{"formula": "cubic Cs₄SnGe₃Br₁₂", "sg": "Im-3m", "xc": "HSE06", "calculated band gap with spin-orbit coupling [eV]": 0.56}
{"formula": "orthorhombic ZrTa₂N₄ (zirconium tantalum nitride)", "sg": "Cmcm", "xc": "HSE06", "calculated band gap with spin-orbit coupling [eV]": 0.00}
{"formula": "monoclinic V-Pd-Pt compound V₂Pd₈Pt", "sg": "C2/m", "xc": "r²SCAN", "calculated band gap with spin-orbit coupling [eV]": 0.00}
{"formula": "LiScTl2", "sg": "P4/mmm", "xc": "r²SCAN", "calculated band gap with spin-orbit coupling [eV]": 0.00}
{"formula": "rhombohedral Rb₄TlNp₃Se₈ (rubidium thallium neptunium selenide)", "sg": "R-3m", "xc": "r2SCAN+rVV10", "calculated band gap with spin-orbit coupling [eV]": 0.00}
{"formula": "orthorhombic Ti-Nb-Ir compound Ti₄NbIr₃", "sg": "Pmmm", "xc": "r²SCAN", "calculated band gap with spin-orbit coupling [eV]": 0.00}
{"formula": "Au2ZrSn", "sg": "I4/mmm", "xc": "r²SCAN", "calculated band gap with spin-orbit coupling [eV]": 0.00}
{"formula": "monoclinic Na₅Ca₂Al(PO₄)₄", "sg": "Cc", "xc": "HSE06", "calculated band gap with spin-orbit coupling [eV]": 6.62}
{"formula": "tetragonal MgIr₄Si₆ (magnesium iridium silicide)", "sg": "I-42m", "xc": "HSE06", "calculated band gap with spin-orbit coupling [eV]": 0.00}
{"formula": "tetragonal Ba-Pt-Ag-Bi compound Ba₂Pt₄AgBi₃", "sg": "P-4m2", "xc": "r2SCAN+rVV10", "calculated band gap with spin-orbit coupling [eV]": 0.00}
{"formula": "hexagonal Zr-Pt-Cu-Al compound Zr₃Pt₂CuAl₃", "sg": "P-62m", "xc": "r²SCAN", "calculated band gap with spin-orbit coupling [eV]": 0.00}
{"formula": "tetragonal Rh-Pt-In compound Rh₂PtIn", "sg": "I-4m2", "xc": "r²SCAN", "calculated band gap with spin-orbit coupling [eV]": 0.00}
{"formula": "orthorhombic Ba-Rh-Au compound Ba₂RhAu", "sg": "Amm2", "xc": "r²SCAN", "calculated band gap with spin-orbit coupling [eV]": 0.00}
{"formula": "Ni6IrCu2", "sg": "C2/m", "xc": "r²SCAN", "calculated band gap with spin-orbit coupling [eV]": 0.00}
{"formula": "orthorhombic La-Ni-Au compound La₂Ni₂Au", "sg": "Cmmm", "xc": "r²SCAN", "calculated band gap with spin-orbit coupling [eV]": 0.00}
{"formula": "cubic Mg-Zr-Au compound MgZrAu₂", "sg": "Fm-3m", "xc": "r²SCAN", "calculated band gap with spin-orbit coupling [eV]": 0.00}
{"formula": "hexagonal Zr₆IrP₂ (zirconium iridium phosphide)", "sg": "P-62m", "xc": "r²SCAN", "calculated band gap with spin-orbit coupling [eV]": 0.00}
{"formula": "rhombohedral Ag₄Sn₂Te₅ (silver tin telluride)", "sg": "R-3m", "xc": "HSE06", "calculated band gap with spin-orbit coupling [eV]": 0.00}
{"formula": "orthorhombic Pd-Au-In compound Pd₃Au₃In₂", "sg": "Pmmm", "xc": "r²SCAN", "calculated band gap with spin-orbit coupling [eV]": 0.00}
{"formula": "ZrTe2", "sg": "R-3m", "xc": "HSE06", "calculated band gap with spin-orbit coupling [eV]": 0.00}
{"formula": "V3Pd2Pt3", "sg": "Immm", "xc": "r²SCAN", "calculated band gap with spin-orbit coupling [eV]": 0.00}
{"formula": "tetragonal Hf-Nb-Rh compound Hf₂NbRh", "sg": "P4/mmm", "xc": "r²SCAN", "calculated band gap with spin-orbit coupling [eV]": 0.00}
{"formula": "CoIrAsO6", "sg": "P-31c", "xc": "r2SCAN+U", "calculated band gap with spin-orbit coupling [eV]": 0.00}
{"formula": "triclinic LiAc₄Ti₃O₁₂ (lithium actinium titanium oxide)", "sg": "P-1", "xc": "HSE06", "calculated band gap with spin-orbit coupling [eV]": 1.65}